Simulation summary

Crystal & Space group & Method & Result \\
\hline
orthorhombic Ge3 Se2 Te1 & Cmc2_1 & r²SCAN with spin–orbit coupling & valence spin splitting 7 meV; conduction spin splitting 0.00 meV \\
cubic Co1 Ir1 Sc1 Sn1 & F-43m & r2SCAN meta-GGA & shear modulus 75.4 GPa; Young's modulus 196 GPa; Poisson ratio 0.30; density 10.7 g/cm³; hydrostatic bulk modulus 161 GPa; universal anisotropy index 0.55 \\
tetragonal Ag4 In1 Mg5 & P4/mmm & r2SCAN meta-GGA & shear modulus 23.5 GPa; Young's modulus 62.7 GPa; Poisson ratio 0.33; density 5.85 g/cm³; hydrostatic bulk modulus 63.1 GPa; universal anisotropy index 3.7 \\
monoclinic Ca2 Cl2 O2 & C2/m & r²SCAN+rVV10 & electron effective mass 1.30 electron masses \\
tetragonal Ag1 P1 S3 & P4_2/mnm & r²SCAN+rVV10 & electrons per atom (filled shells, Ag 4d) 9.8; band centre from the valence band top (filled shells, Ag 4d) -3.21 eV; electrons per atom (filled shells, P 3p) 2.8; electrons per atom (filled shells, S 3p) 4.5; band centre from the valence band top (filled shells, S 3p) -3.21 eV \\
tetragonal As4 Ba2 Fe2 O1 Ti2 & I4/mmm & r2SCAN meta-GGA & mean Bader charge (Ba) 1.35 e; mean Bader charge (Ti) 1.56 e; mean Bader charge (Fe) 0.52 e; mean Bader charge (As) -1.37 e; mean Bader charge (O) -1.39 e \\
rhombohedral Al3 Co3 Si1 & R-3m & r2SCAN meta-GGA & mean Bader basin volume (Co) 18.2 Å³; mean Bader basin volume (Al) 5.8 Å³; mean Bader basin volume (Si) 14.9 Å³ \\
monoclinic Cu2 Li2 O6 Po1 & C2/m & r2SCAN meta-GGA & hole mass (along b) 10 m_e; hole mass (at 11° from the normal to the bc plane) 11 m_e; hole mass (at 11° from c) 33 m_e \\